Simulation summary

We ran PBEsol on Ge2Sn3Si3 (R3m) and found that its bulk elastic modulus is 62 GPa.
We ran r2SCAN on C1 Ge1 Sn2 (P-4m2) and found that its length of lattice vector a is 3.931 Å and its lattice parameter c is 5.663 Å.
When Al8 As5 In2 P5 (Cm) is calculated with PBEsol, the volume is 23.0 A^3/atom.
When a sheet of BiSb3Se2Te4 (Pm) (1 layer) is calculated with PBE+D3 (remark: doubtful), the ionisation energy is 5.04 eV.
We ran PBE on half-Heusler LuPtBi and found that its near-Fermi-level density of states (DOS, window half-width ≈ 0.4 eV) is 0.102 states/eV per atom.
When Ag5 Au1 In1 Sn1 (I212121) is calculated with PBEsol, the enthalpy of formation is -0.06 eV atom⁻¹.
When Cu_{In}^{0} in copper indium diselenide (P3m1) (simulation box of 36 atoms) is calculated with PBE, the average outward relaxation of the first-neighbor shell around the defect is -0.192 Å and the largest displacement magnitude among host-lattice atoms is 0.221 Å.
We ran optB88-vdW on I_{Te} in Se2 Te2 V1 W1 (P-6m2) (1-in-8 replacement) and found that its near-Fermi-level density of states (DOS, window half-width ≈ 0.4 eV) is 0.319 states/eV per atom, its degree of spin polarisation around EF is -35.48 %, its cell spin magnetic moment is 3.04 Bohr magnetons and its largest on-site spin moment is 0.750 Bohr magnetons.
When the (001) surface of CoGa2 (P4/mmm) (5.7 Å film) is calculated with PET-OMat-S (machine-learned potential), the surface energy is 1.01 J/m^2.
When Ge1 Ni2 Si1 Ti2 (Pmn21) is calculated with r2SCAN, the near-Fermi-level density of states (DOS, window half-width ≈ 0.4 eV) is 0.503 states/eV per atom.
When the (001) surface of rutile GeO2 (P42/mnm) (5.8 Å film) is calculated with PBE (remark: doubtful), the surface energy is 0.91 J/m^2.
We ran MACE-MPA-0 (machine-learned potential) on a neutral N vacancy (site 1 of 2) in β-Si3N4 (P63/m) (28-atom cell, Si-rich) and found that its formation energy E_f is 2.75 eV.